AuCrO2 in Cmcm by DD-r²SCANH => maximum local spin moment 2.552 μ_B
In2AlGaS4 in C2 by r2SCAN meta-GGA (remark: doubtful: this method may have relaxed the cell to another structure than the given one) => effective mass of electrons 0.48 m_e